DFT results

| crystal | system | method | calculated band gap [eV] | lab value |
|---|---|---|---|---|
| c-Zr$_{3}$N$_{4}$ | r²SCAN-relaxed geometry | QSGW | 2.0 | band gap 1.6 eV (cubic Th3P4 type, direct; spectroscopy combined with theory, soft X-ray spectroscopy) |